formula; symmetry; case; method; remark; result
AlC3Ti4; P63/mmc; isolated Re solute atom; r2SCAN; -; "Re solution enthalpy -0.04 eV; rhenium solution energy E_sol at saturation 0.54 eV; misfit volume of Re -4.7 Å³"
GeLaRu; P4/nmm; -; r2SCAN; -; E_form -0.74 eV atom⁻¹
Nb3Ge2; P4/mbm; (201) surface; PBEsol; -; vacuum work function 4.48 eV
SSbSc2(111); Pnma; -; r2SCAN+rVV10; -; vacuum work function 2.98 eV
As2Mn2Ra; I4/mmm; -; HSE06; -; computed min. direct gap 1.39 eV
AgTeY4; P21/m; -; r2SCAN+rVV10; -; bulk modulus B0 59 GPa
O39Sr16V12; P1; -; a learned potential, on slabs that it relaxed and DFT didn't; -; "⟨γ⟩_Wulff (MLIP-relaxed slabs, not DFT-relaxed) 1.07 J m-2; surface area share of the dominant form in the equilibrium morphology (slabs relaxed by ML potential, not DFT) 37 %; flatness of the Wulff polyhedron based on surface slabs relaxed only with a machine-learned force field 1.29; elongation of the Wulff polyhedron based on surface slabs relaxed by a machine-learned force field instead of DFT 1.02; equilibrium morphology sphericity (slabs optimised by ML potential, not by DFT) 0.89"
AsB2P; I-42d; -; r2SCANh; -; total magnetic moment per atom 0.00 μB per atom
AsCuGeS(11-20); R3m; -; r2SCAN; on (11−20), next to As and Ge; "r2SCAN activation energy for H2 dissociation from the gas phase 0.533 eV; final-state energy for H2 dissociation onto adjacent sites (r2SCAN) -0.68 eV; H2 dissociation TS energy (r2SCAN) 0.53 eV"
double perovskite Sr2AlTaO6; Fm-3m; (100) surface; r2SCAN; "from the mean of two faces 2.2 eV apart; about 0.6 eV more on a face of like energy"; "electron affinity (semilocal DFT) 1.02 eV; depth of the valence band maximum below the vacuum level in semilocal DFT 5.25 eV"
Sc4C3; I-43d; -; r2SCAN+rVV10; -; "crystallographic density Dx 3.87 g/cm3; energy above the lowest-energy combination of other phases -57 meV/atom; E_coh 6.37 eV atom⁻¹"
InPdZn(130); Cmcm; -; r2SCAN; -; E_surf 0.95 J m-2
AlLiSe4Zn2(110); I-42m; -; r2SCAN; -; E_surf 0.48 J m-2
Cu16Mo7O32Ru; P1; -; r2SCAN; -; "crystallographic density Dx 5.29 g/cm3; energy above the lowest-energy combination of other phases 60 meV/atom; E_coh 4.85 eV atom⁻¹"
AlH2Rb(010); Cmcm; -; band alignment in G0W0 (on r2SCAN's bands); -; "ionization energy (G0W0) 3.04 eV; electron affinity χ of the lowest-energy surface from G_0W_0 0.83 eV"
Y2Hf2N3; C2/m; -; r2SCAN; -; E_form -1.67 eV atom⁻¹